r²SCAN run on CaAg2S2 (space group No. 164) finished: distance to the next valence band = 0.00 eV
r²SCAN run on CsPrP4O12 (space group No. 4) finished: distance to the next valence band = 0.00 eV
r2SCAN+rVV10 run on CaSnI (space group No. 166) finished: distance to the next valence band = 0.49 eV
r2SCAN+rVV10 run on RaGaSnH (space group No. 156) finished: distance to the next valence band = 0.00 eV
r²SCAN run on RbBa2PaO5 (space group Immm) finished: distance to the next valence band = 0.25 eV
r2SCAN+rVV10 run on RbIn2TaBr8 (space group No. 10) finished: distance to the next valence band = 0.95 eV
r2SCAN+rVV10 run on C7H10N6O8S (space group No. 2) finished: distance to the next valence band = 0.12 eV
r²SCAN run on Cu2MgSiSeS3 (space group No. 8) finished: distance to the next valence band = 0.01 eV
r2SCAN+rVV10 run on CsSmS2 (space group No. 166) finished: distance to the next valence band = 0.00 eV
r2SCAN+rVV10 run on NbHSeS (space group No. 160) finished: distance to the next valence band = 0.78 eV
r2SCAN+rVV10 run on AgBiSBr2 (space group No. 63) finished: distance to the next valence band = 0.57 eV
r2SCAN+rVV10 run on C6H6AgBF4N4 (space group No. 7) finished: distance to the next valence band = 0.13 eV
r2SCAN+rVV10 run on CsCd2Zn2As3 (space group No. 99) finished: distance to the next valence band = 0.00 eV
r²SCAN run on Ag2Mo2O7 (space group C2/m) finished: distance to the next valence band = 0.03 eV
r2SCAN+rVV10 run on In5AtBr4 (space group No. 12) finished: distance to the next valence band = 0.77 eV
r²SCAN run on PbTa4O11 (space group No. 155) finished: distance to the next valence band = 0.00 eV
r2SCAN+rVV10 run on Ba5P2O2 (space group Ima2) finished: distance to the next valence band = 0.04 eV
r2SCAN+rVV10 run on Rb2Li2P2S6 (space group C2/m) finished: distance to the next valence band = 0.12 eV
r2SCAN+rVV10 run on Ag3TaTe4 (space group No. 215) finished: distance to the next valence band = 0.00 eV
r²SCAN run on K2PtTe3O12 (space group No. 166) finished: distance to the next valence band = 0.00 eV
r2SCAN+rVV10 run on LiAuIn2Te4 (space group No. 121) finished: distance to the next valence band = 0.00 eV
r²SCAN run on RbBe4(BO3)3 (space group No. 62) finished: distance to the next valence band = 0.00 eV
r²SCAN run on Ca5In2P6 (space group Pbam) finished: distance to the next valence band = 0.00 eV
r2SCAN+rVV10 run on Cs5CuP2 (space group No. 194) finished: distance to the next valence band = 0.00 eV
r²SCAN run on K4Pa3NbO12 (space group No. 229) finished: distance to the next valence band = 0.00 eV
r²SCAN run on RbLiTlF5 (space group No. 15) finished: distance to the next valence band = 0.00 eV
r2SCAN+rVV10 run on In2P2S6 (space group Pc) finished: distance to the next valence band = 0.53 eV
r²SCAN run on Th2Se5 (space group No. 60) finished: distance to the next valence band = 0.00 eV
r2SCAN+rVV10 run on Cs4TlSbCl12 (space group No. 141) finished: distance to the next valence band = 0.00 eV
r²SCAN run on Tl2Cd2(SO4)3 (space group No. 19) finished: distance to the next valence band = 0.00 eV
r²SCAN run on AgSbF6 (space group Fm-3m) finished: distance to the next valence band = 0.00 eV
r²SCAN run on Ca5Ge3O11 (space group No. 2) finished: distance to the next valence band = 0.00 eV